Calculated properties

[MS0] La2Pt2SbAs (C2/m): E_f = -1.33 eV per atom
[PBEsol] Sr2F2ClBr (P4mm): E_f = -3.25 eV per atom
[r2SCAN] MgYZn2Pb (I-4m2): E_f = -0.30 eV per atom
[OFR2] BaHfAs2 (R-3m): E_f = -1.19 eV per atom
[AM05] ordered AlSb0.25P0.75 (P2_1) (remark: doubtful: it includes the strain energy of another functional's geometry): E_f = -0.25 eV per atom
[r2SCAN+rVV10] YSc2In3N6 (P3m1): E_f = -1.08 eV per atom
[SCAN] ScAlTe3 (P2_1/m) (remark: doubtful: it includes the strain energy of another functional's geometry): E_f = -0.86 eV per atom
[PBEsol] ZrTiZn (I4mm): E_f = -0.15 eV per atom
[PBEsol] In4AlGaAs4Sb2 (P1): E_f = -0.18 eV per atom
[r2SCAN] CsInS2 (I-4m2): E_f = -1.14 eV per atom
[r2SCAN+rVV10] BS (Fmm2): E_f = -0.53 eV per atom
[MACE-MPA-0 (machine-learned potential)] InGa3NAs3 (Pm): E_f = -0.18 eV per atom